{"formula": "elementary step *Si(CH3)3(N(CH3)2) → *Si(CH3)3 + *N(CH3)2 on the (110) surface of tungsten", "xc": "optB88-vdW//rev-vdW-DF2", "remark": "not checked against measurements", "energy of reaction with all species adsorbed separately [eV]": -0.94}